Computed values

formula	case	theory	remark	in-plane stress along the cell's 2.85 Å edge (of the equally strained bulk crystal, positive if tensile) [GPa]	in-plane stress perpendicular to the cell's 2.85 Å edge (of the equally strained bulk crystal, positive if tensile) [GPa]	in-plane shear stress magnitude along the cell's 2.85 Å edge (of the equally strained bulk crystal) [GPa]	surface stress along the cell's 2.85 Å edge (positive if tensile) [N/m]	surface stress perpendicular to the cell's 2.85 Å edge (positive if tensile) [N/m]	magnitude of the shear surface stress along the cell's 2.85 Å edge [N/m]
substrate-free film with 6 layers of cations cut parallel to (001) from a theta-phase Al2O3 crystal (C2/m)	indexed on a 11.8 × 2.9 × 5.6 Å cell, at -2% biaxial strain, bare	r2SCAN+rVV10	not checked against measurements	-10.75	-6.15	0.00	8.14	13.66	0.00